compound	case	functional	remark	result
Cl–Ar pair (neutral atoms, isolated)	lowest electronic state located, positive if the negative end points away from Ar	scalar-relativistic r²SCAN	-	dipole moment (2.8 Å apart) 0.75 D; dipole moment (3 Å apart) 0.52 D
one Ru atom on defect-free freestanding single-layer InSe	adsorption site, 64-atom periodic sheet	r²SCAN+rVV10	the spin state depends on the k-mesh	highest filled level relative to the vacuum (on the atom's side) -4.22 eV; lowest empty level relative to the vacuum (on the atom's side) -4.06 eV
bare TiN(100)	MoOF4 adsorbed on a full inhibitor layer of aniline (bound by aniline → C6H6N* + ½ H2; 4.5 per nm²), less one molecule per cell,, 1.78 nm² cell	optB88-vdW//r²SCAN+rVV10	not checked against measurements	molecular adsorption energy (negative if bound) -3.18 eV
B2H6 adsorbed on bare Ir(111)	coverage 0.98 per nm², reacted: split into B2H3 (on Ir) and 3 × H (on Ir), 4 B-H bonds opened	RPBE	-	shortest bond from adsorbate B to surface Ir 2.14 Å
butanal adsorbed on hydroxylated anatase TiO2(001), with 4.7 terminal OH per nm²	molecularly adsorbed at 0.78 per nm²	ωB97M-V//r²SCAN+rVV10	not checked against measurements; the real surface's reconstruction is left out; at best metastable, as a reacted form is lower in r2SCAN+rVV10; a bond of the surface opens	adsorption energy (negative if bound) -0.88 eV
clean W(110)	Mo(C6H6)2 adsorbed on a full inhibitor layer of aniline (bound by aniline → C6H6N* + ½ H2; 2.0 per nm²), less one molecule per cell,, surface cell area 1.48 nm²	transition-state theory on optB88-vdW//r²SCAN+rVV10	not checked against measurements; a structure isn't fully relaxed; with estimated vibrations	Arrhenius activation energy of molecular desorption (250 °C) 3.48 eV; log10 of the rate constant of molecular desorption in s⁻¹ (150 °C) -23.9; log10 of the rate constant of molecular desorption in s⁻¹ (250 °C) -15.9; log10 of the rate constant of molecular desorption in s⁻¹ (350 °C) -10.6
gas-phase dissociative ionization e⁻ + AlH3(NHMe2) → AlH2(NHMe2) + H⁺ + 2 e⁻	-	B2GP-PLYP-D3(BJ)//ωB97X-D3(BJ)	not checked against measurements	thermochemical threshold energy at 0 K 17.26 eV
YAG (YAG)	S substitutional on O	HSE06	the host's gap may be too narrow	transition level above valence band (+4/+2) 1.81 eV; transition level below conduction band (+4/+2) 4.49 eV; transition level above valence band (+2/0) 1.93 eV; transition level below conduction band (+2/0) 4.37 eV
HfO2 on (001) Si with a nitrided SiO2 IL	Si atom (bonded to 1 O at 1.71 Å and 2 Si at 2.45 Å; 0.0 Å from the defect's centre; at the Si/SiO2 interface at the channel's lower face) at a Si dangling bond (backed by two Si and one O) (charge -1; at the Si/SiO2 interface at the channel's lower face) in a stack	PBEsol ΔSCF on HSE06 geometries	atoms' shifts narrowly missed their lab check; one small model of the interface; the frozen core made Si's shifts 12% too large in test molecules	core-level Si 2p binding-energy shift (relative to the same atom without the defect) -1.37 eV; initial-state part of the Si 2p shift (relative to the same atom without the defect) -1.09 eV; final-state (screening) part of the Si 2p shift (relative to the same atom without the defect) -0.28 eV
bond-breaking step that turns adsorbed Hf(NH2)Cl3 into adsorbed Hf(NH2)Cl2 plus chlorine adatom on Hf/N-terminated HfN(100)	-	RPBE//rev-vdW-DF2	this method puts whole depositions too far uphill; the program warned about an electronic state	reaction energy (each species adsorbed separately) 0.58 eV
amorphous multicomponent oxide with In, Ga and Zn cations in a mole ratio of 5:1:6	metal with a share of the trapped electrons at an O vacancy holding one H (charge -1; with two electrons trapped on metals)	r²SCAN ΔSCF	not checked against measurements; a learned potential made the glass; without the cell's charged background, about 0.2 eV higher per unit of positive charge; most sites may ionize in a larger cell; most sites are probably less stable than at charge +1	core-level Zn 2p binding-energy shift (relative to its element's mean in the defect-free film, mean over 5 sites where that is Zn) -0.25 eV; core-level Zn 2p binding-energy shift (relative to its element's mean in the defect-free film, lowest of 5 sites where that is Zn) -0.50 eV; core-level Zn 2p binding-energy shift (relative to its element's mean in the defect-free film, highest of 5 sites where that is Zn) 0.00 eV
gallium nitride	Al substitutional on Ga neighboring the N self-interstitial, charge -1, C1 symmetry, local vibrational mode: the 7th highest of 8, in a phonon gap	r²SCAN	its lab check passed, but had no case like this	harmonic wavenumber 398 cm-1; harmonic wavenumber (¹⁵N in place of ¹⁴N at the defect's N) 397 cm-1
amorphous Si2N2O	reaction Si-O + HCl → Si-Cl + H-O of one molecule with one Si-O bond, at one 1.63 Å bond picked for a low transition state and for a low product, with the attacked Si bonded to 3 O and 1 N, and the leaving O to 2 Si at an angle of 120° to the bond	r²SCAN+rVV10	barely checked against measurements; a learned potential made the glass; probably about 0.2 eV too low, to judge by coupled cluster on molecules; the attacked bond doesn't fully break	transition-state energy (relative to the free gas and the empty glass) 0.33 eV; activation barrier (from the molecule's lowest state beside the bond) 0.39 eV
low-density non-crystalline InGaZnO4 (mass density 5.53 g/cm³)	O atom (of a hydroxyl; neighbours Ga at 1.95 Å (which has 4 O), Ga at 2.17 Å (5 O), Zn at 2.20 Å (5 O); H at 0.976 Å; 0.98 Å from the defect) at interstitial H (charge +1; as a hydroxyl; nearest metals Ga at 2.4 Å, Ga at 2.6 Å, Zn at 2.6 Å, Zn at 2.9 Å and Ga at 3.0 Å), spectral broadening 1 eV, measured ZnO peak used as the energy calibration standard	r²SCAN with a full core hole	such values missed their lab check; a learned potential made the glass	onset of the O K-edge absorption (where the cross-section reaches 0.25 Mb) 534.07 eV; centroid of the O K-edge absorption (over 528 to 548 eV) 539.24 eV; peak energy of the O K-edge absorption (1st of 2 peaks) 536.2 eV; peak energy of the O K-edge absorption (2nd of 2 peaks) 539.9 eV
α-cristobalite SiO2(101) with 4.9 × 10^14 cm⁻² single silanols, after adsorbing 4.9 × 10^14 cm⁻² HCl	1.63 nm² supercell	r²SCAN+rVV10	-	highest occupied level of the slab (relative to vacuum) -7.96 eV; lowest unoccupied level of the slab (relative to vacuum) -2.26 eV
reaction SiHN(C(CH3)(NCH3))(CH3)* → Me-amd* + SiH* on ScSi(010)	Me-amd: N,N'-dimethylacetamidinate	non-spin-polarized r²SCAN+rVV10//rev-vdW-DF2 in VASP	the same calculation in rev-vdW-DF2 missed its lab check; these minima needn't be the lowest	forward barrier from the local minimum just before the transition state 0.049 eV; reverse barrier from the local minimum just after the transition state 0.332 eV
Ce-alloyed polar Pca2₁ HfO2 with Ce on 6.25% of cation sites	(111) film, -1% biaxial strain, Hf30Ce2O64 SQS cell, homogeneous polarization switching via the tetragonal phase	r²SCAN+rVV10	-	mean travel of the anions relative to the cations 0.574 Å; effective charge of an anion over its travel -1.94 e
amorphous Al2O3 with 7.2 F atoms/nm²	surface F atom (bonded to Al, and to Al of the adsorbate; 0.4 Å above the adsorbate-free surface's top heavy atom) beside intact adsorbed AlEt3, surface coverage 0.90 nm⁻²	HSE06 ΔSCF on r²SCAN+rVV10 geometries	its lab check passed, but had no case like this; one small patch, and a learned potential made the glass; the surface is metastable, as it has a lower form; partly dissociated, with a bond stretched by over 18%; a bond of the surface opens	core-level F 1s binding energy (from the vacuum level of the adsorbate-free surface, calibrated to one measured line) 693.63 eV
clean Ru(0001)	reaction Hf(NEtMe)4 → C12H31HfN4* + H* (by C-H scission; Hf(NEtMe)4 = tetrakis(ethylmethylamido)hafnium) at a full inhibitor layer of aniline (bound by aniline → C6H6N* + ½ H2; 1.9 per nm²), less one molecule per cell,, 1.57 nm² periodic slab, gas held at 10 Pa	transition-state theory on rev-vdW-DF2//r²SCAN+rVV10	not checked against measurements; with estimated vibrations	Arrhenius activation energy of the reaction from the adsorbed state (250 °C) 0.52 eV; log10 of the rate constant of the reaction from the adsorbed state in s⁻¹ (250 °C) 8.1; log10 of the reverse rate constant in s⁻¹ (250 °C) 6.7; log10 of the reaction probability per collision (250 °C) 0.0
aqueous Si(OH)3-OSiF3 + HF + H3O⁺ reaction (Si–O cleavage, SiO2 cluster model)	3 additional explicit water molecules, 1 M preassociated etchant, associative pathway	ωB97M-V/SMD//B3LYP-D4	this method missed its lab check	Gibbs energy of the reactant complex relative to the separated reactants (25 °C) 27.4 kJ/mol; Gibbs energy of the first transition state relative to the separated reactants (Si-F forms and H transfer, 25 °C) 46.9 kJ/mol; Gibbs energy of the intermediate relative to the separated reactants (adduct, 25 °C) 20.6 kJ/mol; Gibbs energy of the second transition state relative to the separated reactants (Si-O breaks and H transfer, 25 °C) 35.4 kJ/mol; Gibbs energy of the product complex relative to the separated reactants (25 °C) 13.1 kJ/mol
monoclinic gallium oxide	C substitutional on O neighboring an O-site vacancy, charge +1, spin 1/2, on the O site with 3 Ga at a mean 1.91 Å and the O site with 4 Ga at a mean 2.01 Å, about Cs symmetry, nucleus: O with 3 Ga at 1.82 to 1.96 Å, 2.82 Å from the atom with the most spin, mean of 2 alike	r²SCAN on HSE06 geometries	this charge is never the stable one; in a test radical the isotropic part was over 25% off the all-electron value	isotropic ¹⁷O hyperfine coupling a -26.4 MHz; axial ¹⁷O hyperfine coupling b (A∥ = a + 2b) -4.13 MHz
SiO2-covered Si(001) (model #2)	Si atom (bonded to 3 O at 1.60 to 1.65 Å and 1 Si at 2.37 Å; bonded to the added O; 0.6 Å into the Si from the interface) at a regular Si-Si bond with added H and OH (charge 0; 0.6 Å into the Si from the interface) in a stack	HSE06 ΔSCF	atoms' shifts narrowly missed their lab check; one small model of the interface; the frozen core made Si's shifts 12% too large in test molecules	core-level Si 2p binding-energy shift (relative to the mean line inside the Si without the defect) 2.31 eV
H transfer to the surface (Si3H8* → SiH3SiHSiH3* + H*) on the Si-terminated (112) slab of tetragonal MoSi2 with a preadsorbed O layer of 12.1 atoms nm⁻²	supercell area of 1.24 nm²	optB88-vdW//rev-vdW-DF2	the same calculation in rev-vdW-DF2 missed its lab check on clean surfaces' barriers; the layer has a lower arrangement that the search missed; the surface itself rearranges; may include a further rebuilding of the surface	energy of the transition state relative to the gas-phase reactant 0.39 eV
cubic indium oxide	N interstitial, charge 0, spin 1/2, about C1 symmetry, nucleus: In with 5 O at 2.12 to 2.24 Å and 1 N at 2.16 Å, 2.16 Å from the atom with the most spin	DD-PBE0 on HSE06 geometries	the isotropic part lacks core polarization	isotropic ¹¹⁵In hyperfine coupling a -48.2 MHz; axial ¹¹⁵In hyperfine coupling b (A∥ = a + 2b) 6.53 MHz